Simulation summary

Calculations on Ru substituting for Co (next to 4 Ag, 5 Co and 3 Cu) in Co3AgCu2 (Cm) (1 in 18) with DFT (PBEsol) yield an energy of substitution of 0.62 eV.
Calculations on antimony on the titanium site (Sb_Ti) (site 1 of 2) in copper titanium oxide Cu2Ti3O8 (C2/m, monoclinic) (1 in 6) with r2SCAN meta-GGA (remark: not the ground state; doubtful) yield an energy of substitution of 5.55 eV.